Formula	Space group	Case	Method	In-N bond length (most elongated bond of this type) under a shear strain of 17.5% [Å]	In-N bond length (most elongated bond of this type) under a shear strain of 21% [Å]	In-N bond length (most elongated bond of this type) under a shear strain of 24.5% [Å]	In-N bond length (most elongated bond of this type) under a shear strain of 28% [Å]	In-N bond length (most elongated bond of this type) under a shear strain of 31.5% [Å]	In-N bond length (most elongated bond of this type) under a shear strain of 33.5% [Å]
InN	P6$_3$mc	WZ, (0001)[1$\bar{1}$00] shear loading, other σ$_{ij}$ = 0	r²SCAN	2.187	2.196	2.206	2.219	2.236	2.251